Calculated properties

## B2Ta (P6/mmm), La diffusion by exchange with a vacancy, on Ta's site, paired with a vacancy of Ta
r²SCAN results
net Bader charge of the La atom in the transition state: 1.20 e
magnetic moment of La at the transition state: 0 μ_B
saddle-point relaxation volume: 17.6 Å³
closest La-B contact in the saddle-point configuration: 2.51 angstrom
closest La-Ta contact in the saddle-point configuration: 3.08 angstrom

## amorphous W4N with one W atom replaced by La, mean over sites
r²SCAN results
remark: a learned potential made the glass
QTAIM charge of La: 0.79 e
volume of the Bader basin of La: 18.2 Å³
μ(La): 0 μ_B
separation of the lanthanum atom from its closest neighbor: 2.50 angstrom